gas-phase dissociation SnH2(tBu)⁻ → SnH2⁻ + tBu
functional: ωB97M-V//ωB97X-D3(BJ)
remark: not checked against measurements
dissociation energy (T = 0 K): 2.02 eV

amorphous oxide with a metal composition of In:Ga:Zn = 10:1:1, O atom (bonded to 3 In; 2.53 Å from the defect) at interstitial H (charge -1; as H on metal; nearest metals In at 1.9 Å, In at 2.2 Å, In at 2.5 Å, In at 3.4 Å and In at 3.6 Å)
functional: r²SCAN
remark: not checked against measurements; a learned potential made the glass; usually not the lowest form at this charge; includes a lasting rearrangement of the glass; without the cell's charged background, about 0.2 eV higher per unit of positive charge; with the core hole its sign may differ
ΔE$_{B}$(O 1s, initial state) with respect to the pristine-film O average: -0.21 eV
defect-induced initial-state shift in the O 1s binding energy of the same atom: 0.17 eV

amorphous Ga$_{2}$O$_{3}$, O atom (neighbours Ga at 1.85 Å (which has 4 O), Ga at 1.97 Å (5 O), Ga at 1.99 Å (5 O); 1.47 Å from the defect) at an O vacancy (charge +1; the missing O was bonded to 3 Ga; nearest metals Ga at 1.7 Å, Ga at 2.1 Å, Ga at 2.4 Å, Ga at 3.2 Å and Ga at 3.4 Å)
functional: r²SCAN
remark: a learned potential made the glass; this form is never the stable one in HSE06
spin-up minus spin-down s-electron count in the atomic PAW sphere: 0.012 electrons
atomic p spin population (PAW sphere): 0.063 electrons

an isolated pair of neutral Cl and Rh atoms, lowest electronic state found, relative to the separate atoms
functional: scalar-relativistic ωB97M-V
remark: not checked against measurements
energy relative to the separated atoms at R = 0.25 Å: 8191.2 eV
energy relative to the separated atoms at R = 0.3 Å: 5431.7 eV
energy relative to the separated atoms at R = 0.35 Å: 3771.7 eV
energy relative to the separated atoms at R = 0.4 Å: 2626.3 eV
energy relative to the separated atoms at R = 0.45 Å: 1878.3 eV
energy relative to the separated atoms at R = 0.5 Å: 1381.0 eV

Cl at the asymmetric 70° grain boundary (10 -6 -4 1)/(8 -6 -2 -9) in hcp Ru, lowest arrangement found, 1.99 solute atoms per nm²
functional: r²SCAN
remark: not checked against measurements; the solute changed the boundary's structure
ΔE$_{seg}$ averaged per solute atom, reference most stable site in bulk Ru (negative = bound): -3.44 eV

Zr_Al at the 180° (11$\bar{2}$0) domain wall in wurtzite AlN, (11-20) armchair IDB, defect in the +1 charge state, 107 Å² of wall per defect, wall constrained to stay flat while moving
functional: HSE06 on r2SCAN+rVV10 geometries
remark: not checked against measurements
total barrier to moving the same area of domain wall with no defect present: 2.017 eV

clean Si(001)-2×1, band of the symmetric Si-H stretch of SiH3 bonded to Ge (one mode per cell) at the reacting site after the step SiH4(g) → SiH3* + H* (at neighbouring atoms of two dimers in one row (bare Ge and bare Ge)), 2.4 nm² cell
functional: r2SCAN+rVV10
remark: the product may have lower forms
harmonic frequency: 2207 cm-1
Morse-estimated fundamental ν$_{01}$: 2130 cm-1
harmonic wavenumber after deuteration (H → D): 1569 cm-1

free-standing 2H-MoSe$_{2}$ monolayer with Sc at the Mo site
functional: HSE06
remark: the spin is unsure; may be a broken-symmetry spin state; such sites, shapes and spins missed their lab check
N_↑ − N_↓ (q = +1): 0.0 μB

the reaction CH3CH* → CH2CH* + H* on Ni-terminated δ-Ni2Si(100) (axes b < a < c)
functional: harmonic transition-state theory on RPBE//rev-vdW-DF2
log10 k$_{f}$(200 °C) in s⁻¹: 9.2
log10 k$_{f}$(300 °C) in s⁻¹: 9.8
log10 k$_{f}$(400 °C) in s⁻¹: 10.2
log10 of the backward rate constant in site⁻¹ s⁻¹ at 300 °C and unit coverages: 9.4

amorphous InGaZnO4, O atom (bonded to 1 In, 1 Ga and 2 Zn; 3.88 Å from the defect) at an O vacancy (charge +2; the missing O was bonded to 1 In, 1 Ga and 1 Zn; nearest metals In at 2.1 Å, Ga at 2.3 Å, Zn at 2.4 Å, In at 3.0 Å and In at 3.4 Å)
functional: r²SCAN
remark: such values missed their lab check; a learned potential made the glass
oxygen-17 quadrupolar coupling C_Q: -3.36 MHz
asymmetry η$_{Q}$ of the quadrupole coupling tensor: 0.29

breaking of the In-O bond in a cluster model of In$_{2}$O$_{3}$, In(OH)F(H$_{2}$O)-OIn(OH)$_{2}$(H$_{2}$O), on reaction with OH⁻ in the aqueous phase, hydrolysis in 1 M etchant with 3 extra explicit solvent waters
functional: ωB97M-V/C-PCM//B3LYP-D4
remark: this method missed its lab check; the metal has fewer neighbors than in many solids, so may react far more easily than its film; the metal may hold too few waters; ωB97M-V's barriers on metals are below measured ones; forms with a further bridge, which can be much lower, were left out
effective activation Gibbs energy at 25 °C (maximum rise above the lowest preceding minimum, reactants included): 37.6 kJ mol⁻¹
log10 of the per-bond transition state theory rate in s⁻¹ at 25 °C in 1 M etchant: 6.2

non-crystalline HfO$_{2}$ carrying 6.7 OH per nm² of surface, C atom (bonded to 3 H and C; one of 4 alike) of intact adsorbed SiH3(NiPr2), adsorption density 0.84 nm⁻²
functional: r2SCAN ΔSCF on r2SCAN+rVV10 geometries
remark: not checked against measurements; one small patch, and a learned potential made the glass
BE(C 1s) − BE(C 1s, C bonded to 3 H and C in SiH$_{3}$(NiPr$_{2}$) gas): -0.39 eV
C 1s BE shift due to initial-state effects (ref. C bound to 3 H and C in SiH$_{3}$(NiPr$_{2}$) vapour): 0.34 eV
C 1s BE shift due to final-state effects (ref. C bound to 3 H and C in SiH$_{3}$(NiPr$_{2}$) vapour): -0.73 eV